| crystal | space group | system | measured | theory | remark | result |
|---|---|---|---|---|---|---|
| Rh₃PdCa₂Ge₂P₂ | C2 | - | - | DFT (PBEsol) | - | density of states within about 0.4 eV of the Fermi level 0.534 states/eV per atom; energy of mixing from CaRh2GeP and CaPd2GeP in the I4mm structure 17.07 meV/atom |
| TiSi₂C₃ | Cm | neutral Ti vacancy (site 2 of 2), 48-atom cell, from the pure elements | - | SCAN | doubtful: it includes the strain energy of another functional's geometry | formation energy 6.5 eV |
| Cr23C6 | Fm-3m | - | formation enthalpy = -87.2 kcal/mol (298 K) | SCAN | doubtful: it includes the strain energy of another functional's geometry | formation energy -0.1 eV/atom |
| Sn₃IrLa (100) surface | I4mm | 11.9 Å film | - | r2SCAN meta-GGA | - | density of states within about 0.2 eV of the Fermi level 0.364 states/eV per atom |
| Ni₃BaP₂ (100) surface | C2/m | 19.8 Å film | - | WC | doubtful: it includes the strain energy of another functional's geometry | surface energy 1.3 J/m2 |
| Y₈CSe₃S₄ | R3̄m | neutral Se vacancy, 32-atom cell | - | r2SCAN meta-GGA | - | density of states within about 0.4 eV of the Fermi level 0.350 states/eV per atom |
| Ni₂PdFe₂Mn | P4/mmm | - | - | r2SCAN meta-GGA | - | density of states within about 0.2 eV of the Fermi level 0.605 states/eV per atom; spin polarisation near the Fermi level -57.18 %; largest spin moment on one atom 3.708 μB |
| ordered Cd₀.₆Zn₀.₄S | C2 | - | - | PET-OMat-S+D3(BJ) (machine-learned potential) | - | volume 23 Å³/atom |
| L12 Cu₃Ag (111) surface | - | 8.6 Å film | - | r2SCAN meta-GGA | - | density of states within about 0.2 eV of the Fermi level 0.250 states/eV per atom |
| Ti3Ga2O | P4132 | Al substituting for Ga, 1 in 8 | - | HSE06 hybrid DFT | - | substitution energy 0.0 eV |
| ordered Mg₀.₂₅Cd₀.₇₅S₀.₂₅Se₀.₇₅ | Cm | Li dopant on a Mg site, 1 in 4 | - | r2SCAN meta-GGA | - | lattice constant a 15.76 Å; lattice constant b 4.239 Å; lattice constant c 7.333 Å; mean distance from the doped site to its 4 nearest neighbours 2.528 Å; change in volume per atom -0.745 % |
| InBa₂O₄ (001) surface | I4/mmm | 19.8 Å film | - | DFT (PBEsol) | - | work function 4.1 eV |
| ZnNi₂Mn | Fm3̄m | - | - | r2SCAN+rVV10 | - | density of states within about 0.2 eV of the Fermi level 0.290 states/eV per atom; mean Fermi velocity 6.971 10⁵ m/s; spin polarisation near the Fermi level 10.11 %; largest spin moment on one atom 3.705 μB |
| WNbS₂Te₂ | Cm | freestanding sheet, 1 layer | - | HSE06+D3(BJ) | doubtful: it includes the strain energy of another functional's geometry | formation energy -0.5 eV/atom |
| CuPd₂La₂ (100) surface | Immm | 4.5 Å film | - | DFT (PBEsol) | - | mean distance to the nearest neighbour 2.639 Å; distance between the film's outermost nuclei 2.910 Å; shortest distance between two atoms 2.486 Å |
| IrRb₄O₄ (100) surface | I4/m | 12.2 Å film | - | r2SCAN meta-GGA | not the ground state | electron affinity 1.0 eV |
| Nb₂Ta₄C₃ | P3m1 | neutral Ta antisite on the Nb site (site 1 of 2), 36-atom cell, from the pure elements | - | SCAN+rVV10 | doubtful: it includes the strain energy of another functional's geometry | formation energy 0.0 eV |
| Ti2InN | R-3m | (11-20) surface, 7.7 Å film | - | PET-OMat-S (machine-learned potential) | - | surface energy 1.7 J/m2 |
| CsSnGaF6 | P1 | - | - | N12 | - | calculated widest gap near the Fermi level 4.659 eV; calculated gap between filled and empty levels 4.659 eV |
| ordered Rb₀.₅K₀.₅C (010) surface | Pnma | 11.4 Å film | - | HISS | - | electron affinity 0.6 eV |
| CoNbTi₂Hf₃Sb₂ | Amm2 | - | - | PBEsol+DMFT | - | largest lasting moment of a d shell in the paramagnet 0.227 μB; largest instantaneous moment of a d shell 1.770 μB; mass enhancement of the quasiparticles 1.182 |
| WMo3Cu2Al10 | Cmmm | Mn substituting for Mo (next to 12 Al), 1 in 6 | - | r2SCAN meta-GGA | - | density of states within about 0.4 eV of the Fermi level 0.196 states/eV per atom; spin polarisation near the Fermi level -6.35 %; net spin moment of the cell 1.952 μB; largest spin moment on one atom 2.726 μB |
| PdAuAl4 | P4/mmm | (101) surface, 10.3 Å film | - | optB88-vdW | doubtful: it includes the strain energy of another functional's geometry | surface energy 1.3 J/m2 |
| AgRb₂Cl₇ (100) surface | C2/m | 10.0 Å film | - | rev-vdW-DF2 | - | calculated band gap 0.7 eV |
| rhombohedral NbKO₃ | - | Ca dopant on a Nb site, 1 in 7 | - | DD-RSH-CAM | - | calculated gap between filled and empty levels 3.406 eV; net spin moment of the cell 3 μB; largest spin moment on one atom 0.845 μB |
| AlIn₂P₃ | P3m1 | Mg dopant on an In site (site 3 of 4), 1 in 16 | - | r2SCAN meta-GGA | - | lattice constant a 4.060 Å; lattice constant c 20.06 Å; mean distance from the doped site to its 4 nearest neighbours 2.498 Å; change in volume per atom -0.284 % |
| ordered Hf₀.₅Zr₀.₅S₁.₂₅Te₀.₇₅ | Pm | freestanding sheet, 1 layer | - | HSE06+D3(BJ) | doubtful: the gap is so narrow that the bands may be crossed or inverted | calculated band gap 0.1 eV |
| ordered Cd₀.₅Hg₀.₅BeTe₂ | I4̄2m | - | - | vdW-DF2 | - | elastic constant C33 59.41 GPa; elastic constant C44 22.27 GPa; highest zone-centre vibration of the computed cell 392.0 cm⁻¹; energy of mixing from CdHg3Te4 and CdBe3Te4 in the I-42m structure 38.81 meV/atom; Poisson's ratio (Hill average) 0.294; longitudinal speed of sound in a polycrystal 3.330 km/s |
| Al₂Ta₃ (100) surface | P4/mbm | 17.3 Å film | - | DFT-LDA | - | density of states within about 0.2 eV of the Fermi level 0.556 states/eV per atom |
| TiNb2Ge2 | P4/mbm | (100) surface, 10.1 Å film | - | PET-MAD-S 1.6 (machine-learned potential) | - | surface energy 2.4 J/m2 |
| LiNbO2 | P63/mmc | Co substituting for Nb, 1 in 8 | - | r2SCAN+rVV10 | - | net spin moment of the cell 4 μB; largest spin moment on one atom 2.457 μB |
| CrRh4 | I4/m | (110) surface, 8.4 Å film | - | r2SCAN meta-GGA | doubtful | density of states within about 0.2 eV of the Fermi level 1.236 states/eV per atom; spin polarisation near the Fermi level 32.44 %; largest spin moment on one atom 2.890 μB |